Simulation summary

formula & symmetry & system & theory & remark & result \\
\hline
CrRuFeAl & F-43m, cubic & - & DFT (LDA) & - & density of states within about 0.2 eV of the Fermi level 0.898 states/eV per atom; mean Fermi velocity 1.565 10⁵ m/s; spin polarisation near the Fermi level 75.10 %; largest spin moment on one atom 0.810 μB \\
Al5N3PAs & R3m, rhombohedral & on the lattice of Ga5N3PAs & rMS-RPBEl & doubtful & density of states within about 0.2 eV of the Fermi level 0.077 states/eV per atom \\